[DFT-HSE06] Al₅AsP₂Sb₂ in R3m, biaxially strained by -3% in the (0001) plane: calculated energy gap = 0.48 eV
[DFT-PBEsol] CaTlO6I in P312 (remark: without LO-TO splitting): highest Γ-point phonon frequency = 671 cm^-1